We ran DFT-PBEsol on BeCuP (R-3m) (remark: doubtful: two programs disagree under PBEsol) and found that its orientation-averaged phonon thermal conductivity at 300 K is 5.504 W/mK, its lattice thermal conductivity in the c direction at 300 K is 4.471 W/mK and its orientation-averaged phonon thermal conductivity at 300 K for isotopically pure material is 5.530 W/mK.